SrPtIO6 in P312 / DFT (r2SCAN) / theoretical band gap: 0.54 eV
BaAu2In2 in I4/mmm / DFT (r2SCAN) / size of the Au NMR quadrupolar coupling CQ: 118 MHz / Au NQR frequency ν_NQR (highest line): 58.8 MHz
SrAuSi in P2_13 / DFT (r2SCAN) / principal EFG component Vzz at the Au site: 35.8 ×10²¹ V/m² / gold electric field gradient (EFG) asymmetry parameter: 0.00
lanthanum tritelluride in Cmcm, electrons as charge carriers / HSE06 + spin-orbit coupling / S (900 K, doping 1e+18 cm⁻³): -1 μV K⁻¹ / S (900 K, doping 1e+19 cm⁻³): -1 μV K⁻¹
Sr2(NO3)(OH)3 in P-62m, vacant H site, reservoirs: phases into which the host would decompose / r²SCAN with HSE06 band edges / ΔEf(q = +1) with the Fermi energy at the VBM: -0.04 eV / ΔEf(q = 0) with the Fermi energy at the VBM: 1.00 eV / ΔEf(q = -1) with the Fermi energy at the VBM: 3.97 eV
Bi2OS2(001) grown on rhombohedral BaTiO3(11-20) / r²SCAN+rVV10 with HSE06 band edges / ΔEv (Bi2OS2 relative to BaTiO3): 2.23 eV / ΔEc (Bi2OS2 relative to BaTiO3): -0.77 eV
cubic zinc selenide, Ti in an interstitial position, in the growth environment that most promotes this defect / r²SCAN with HSE06 band edges (remark: further charges may be stable) / ΔEf(q = +4) with the Fermi energy at the VBM: -0.75 eV / ΔEf(q = +3) with the Fermi energy at the VBM: -0.58 eV
Zr2Fe3Ga in P6_3/mmc / r²SCAN + spin-orbit coupling / magnetocrystalline anisotropy constant: 0.78 MJ/m³ / MAE: 0.15 meV per magnetic atom
NiIr3 in R-3m / r²SCAN + spin-orbit coupling / magnetocrystalline anisotropy constant: 2.59 MJ/m³ / MAE: 0.87 meV per magnetic atom
HfMn4In in F-43m / DFT (r2SCAN) / TCW: -1000 K
RbHgMnBr5 in C2/c / r²SCAN+U+rVV10 / size of the Hg NMR quadrupolar coupling CQ: 194 MHz / Hg NQR frequency ν_NQR (highest line): 99.1 MHz
trigonal SiO2(01-11)/In2O3(100) / r²SCAN+rVV10 / ideal work of separation: 1.59 J/m² / interface dipole potential: -1.69 eV